DFT results

Within MS-B86bl, a (100) film of CoIr$_4$Ru$_4$ (film thickness ~8 Å, plane indexed on the ordered lattice, Pt replacing the outermost Ir atoms) is found to have a net magnetization of 0.19 μB per atom.